Calculated properties

Compound & Symmetry & Case & Functional & Remark & Result \\
\hline
amorphous Ga-Zn oxide (Ga:Zn = 1:5) & - & O atom (neighbours Ga at 1.81 Å (which has 4 O), Zn at 1.91 Å (3 O), Zn at 1.95 Å (4 O); 5.72 Å from the defect) at an O vacancy holding one H (charge 0; as H on metal; the missing O was bonded to 4 Zn; nearest metals Zn at 1.8 Å, Zn at 1.8 Å, Zn at 2.2 Å, Zn at 2.7 Å and Zn at 3.3 Å) & r²SCAN & a learned potential made the glass; it may ionize in a larger cell; this form is never the stable one in HSE06 & local s spin magnetization inside the PAW sphere 0.002 electrons; p-orbital spin population in the atom's PAW sphere 0.038 electrons \\
Zr5Sn3B & P6_3/mcm, No. 193 & at the r2SCAN equilibrium geometry & LAK + Boltzmann transport with a constant relaxation time & the same calculation in r2SCAN missed its lab check on Hall coefficients for a constant mean free path; the mean Hall coefficient's sign depends on the scattering that is assumed; so anisotropic that a polycrystal's value can lie far from the mean & ordinary Hall coefficient R0 at 295 K in a weak field parallel to a (negative for electron-like carriers) 1.07 ×10⁻¹⁰ m³/C; RH (ordinary, B → 0, B ∥ c, T = 295 K, negative if electron-like) 0.642 ×10⁻¹⁰ m³/C; 295 K ordinary Hall coeff. (low field, avg. over directions, − for electrons, + for holes) 0.928 ×10⁻¹⁰ m³/C \\
WOI2 adsorbate on the silicon-terminated (112) face of tetragonal-phase WSi2 & - & - & rev-vdW-DF2 & the surface itself rearranges; some starts fell apart, so it may be short-lived & change in zero-point energy upon adsorption 0.04 eV; Bader net charge Q_ads -1.55 e; ΔΦ upon adsorption (1 adsorbate per 1.24 nm²) 0.12 eV; highest harmonic vibrational frequency of the adsorbate 604 cm-1 \\
Al(acac)(CH3)2 adsorbed on Al-terminated θ-CuAl2(001) & - & acac: acetylacetonate & rev-vdW-DF2 & - & change in zero-point energy upon adsorption -0.01 eV; Bader net charge Q_ads -1.69 e; ΔΦ upon adsorption (1 adsorbate per 1.83 nm²) -0.15 eV; highest harmonic vibrational frequency of the adsorbate 3059 cm-1 \\
the transition state of the gas-phase ligand exchange CoCp2 + AlCl3 → CoCpCl + AlCpCl2 & - & doublet path, step 1 of 2 & ωB97X-D3(BJ) & spin-contaminated & imaginary frequency magnitude 124 cm-1; sum of Hirshfeld charges on the atoms of the first reactant 0.34 e; net spin population on the first reactant fragment 0.99 \\
gaseous SiH2(OtBu) & - & name: (tert-butoxo)dihydridosilicon & CCSD(T)//ωB97X-D3(BJ) & not checked against measurements & ionisation energy (vertical) 7.68 eV; AIE 6.64 eV; vertical EA 0.49 eV; AEA 1.25 eV; anion VDE 1.93 eV \\
crystalline InGaZnO4 (R3m) containing 7.7×10²⁰ cm⁻³ of substitutional Nb on 6.25% of the Zn positions & - & host crystal with unmixed Ga and Zn layers at its undoped r2SCAN lattice constants, regularly spaced neutral dopants, without spin-orbit effects & r²SCAN & not checked against measurements; dopant states pin the Fermi level, so the carrier count is an estimate & height of the Fermi level above the conduction band bottom for rigid-band doping of the pure crystal to the same free-electron density 1.238 eV; rigid-band DOS at EF of the host at the same n-type carrier concentration 1.9e+21 per eV per cm³ \\
amorphous HfO2 & - & one He atom, at one cell's bottleneck, in a ring of 5 Hf and 5 O atoms, centred 0.93 Å from the nearest atom of the undisturbed glass, closest contact He to Hf 1.95 Å & r²SCAN+rVV10 & not checked against measurements; a learned potential made the glass; bonds of the glass change & activation energy of permeability (peak of the lowest-barrier path across the glass, gas-phase reference) 1.27 eV; overall diffusion barrier along the optimal minimum-energy path (MEP) through the glass, referenced to the lowest-energy site 1.05 eV; ΔE_ZPE for the barrier to permeation 0.07 eV \\
dissociation of adsorbed CH3C(CH3)NCHC into CH3C(CH2)NCHC* and H* on Si-terminated NiSi2(111) & - & - & optB88-vdW//rev-vdW-DF2 & not checked against measurements & reaction energy E_rxn, non-interacting separate adsorbates -0.02 eV \\
gas-phase ion-pair formation e⁻ + Ti(NCO)(OMe)3 → Ti(OMe)3⁺ + NCO⁻ + e⁻ & - & - & ωB97M-V//ωB97X-D3(BJ) & not checked against measurements & 0 K thermochemical limit for the reaction 7.50 eV \\
2H-WS2 & P63/mmc & Pb on W's site & G₀W₀@r²SCAN + r²SCAN+rVV10 relaxation energies & spin-orbit coupling matters here, and is left out; not converged with the cell's size; not checked against measurements & transition level ε(2-/-) measured from the VBM 1.13 eV \\
gas-phase reaction Ga(NMe2)3 + NH3 → Ga(NH2)(NMe2)2 + HNMe2 & - & - & transition-state theory on r²SCAN-D4//PBE0-D3(BJ) & not checked against measurements; the saddle lies below the separated products; the barrier from the reactants' complex may be much higher & lg(k′/s⁻¹) at 200 °C and 100 Pa coreactant partial pressure, pseudo-first-order 3.6; lg(k′/s⁻¹) at 300 °C and 100 Pa coreactant partial pressure, pseudo-first-order 3.4; lg(k′/s⁻¹) at 400 °C and 100 Pa coreactant partial pressure, pseudo-first-order 3.3 \\
wurtzite Al0.67Sc0.33N alloyed with B at 16.7% of the cation sites & - & -1% biaxially strained (0001) film, disorder represented by a single Al24Sc16B8N48 SQS, concerted polarization flip through the flat-layered hexagonal structure & r²SCAN & - & c-axis spontaneous polarization, half the polarization change on switching 108.8 μC/cm2 \\
OH/H-terminated Si(100)-(2×1) (one of each per dimer, all OH on the same side of the dimer row) & - & C atom (in C11H24N3Zr; bonded to 3 H and N; C-N 1.45 Å; one of 2 alike) of reacted ZrCp(NMe2)3 (turned into C11H24N3Zr (with H from the slab, on O)), areal coverage of 0.85 per square nanometer & PBEsol ΔSCF on r²SCAN+rVV10 geometries & its lab check passed, but had no case like this; other products may be lower & C 1s core-electron binding energy (CEBE) from the adsorbate-free substrate's vacuum level on a scale anchored to one measured line 289.26 eV \\
CrP2 & C2/m, No. 12 & r²SCAN geometry, b < c < a setting & r²SCAN & - & ρ×λ figure of merit (constant mean free path, from the isotropic average of the conductivity tensor) 36.6 ×10⁻¹⁶ Ω m² \\
reaction Rh(CH2CHCH2)3* + O* → Rh(CH2CHCH2)2* + CH2CHCH2O* on Rh(111) precovered with 5.7 CO per nm² & - & simulation cell of 1.57 nm² in the surface plane & optB88-vdW//rev-vdW-DF2 & this method puts whole depositions too far uphill & reaction energy E_rxn, non-interacting separate adsorbates -1.44 eV \\